crystal & case & functional & remark & result \\
\hline
(101) surface of α-cristobalite SiO2 with 4.9 Q³ silanols per nm² & reaction O-H* + TiI4 → O-TiI3* + HI (first ligand exchange), slab area 1.63 nm² per cell & transition-state theory on HSE06-D3(BJ)//r2SCAN+rVV10 with a ωB97M-V cluster correction & r2SCAN+rVV10 missed its lab check on barriers & base-10 log of the elementary-step rate constant, in s⁻¹, from the adsorbed initial state at 300 °C 6.4; base-10 log of the elementary-step rate constant, in s⁻¹, from the adsorbed initial state at 400 °C 7.2 \\
otherwise H-covered Si(001)-2×1 with unrebonded SB steps & reaction SiH2Cl2(g) → SiH2Cl* + Cl* (dissociative adsorption) at two neighbouring atoms of a step's edge (bare Si and bare Si), 4.73 nm² cell & transition-state theory on HSE06-D3(BJ)//r2SCAN+rVV10 & r2SCAN+rVV10 missed its lab check on barriers; a spin crossing wasn't calculated & log10[k(800 °C)/s⁻¹], starting from the adsorbed state 11.0; log10[k(1000 °C)/s⁻¹], starting from the adsorbed state 11.2 \\
otherwise H-terminated Si(111) & reaction CH3* + H* → CH4(g) (recombinative desorption) at two neighbouring top atoms (Si-CH3 and Ge-H), periodic surface cell, 1.15 nm² & transition-state theory on rev-vdW-DF2//r2SCAN+rVV10 & r2SCAN+rVV10 missed its lab check on barriers; a state with two lone dangling bonds may have a lower, spin-polarized form & log10(k/s⁻¹) at 400 °C -5.5; log10(k/s⁻¹) at 600 °C -1.2; log10(k/s⁻¹) at 800 °C 1.5; log10(k/s⁻¹) at 1000 °C 3.4 \\
hydrogen-terminated germanium (111) with one Ge-H bond per top-layer atom & etch step (*Ge)3GeH + H2O(g) + H2O(g) → (*Ge)2GeH(OH) + *GeH + H2O(g) (H2O breaking the Ge-Ge back bond, with a second H2O as the proton's relay), supercell cross-section 1.25 nm² & transition-state theory on rev-vdW-DF2//r2SCAN+rVV10 & r2SCAN+rVV10 missed its lab check on barriers & log base 10 of the per-second reaction rate constant of the adsorbed species at 25 °C -28.6; log base 10 of the per-second reaction rate constant of the adsorbed species at 250 °C -12.3; log base 10 of the per-second reaction rate constant of the adsorbed species at 600 °C -3.6 \\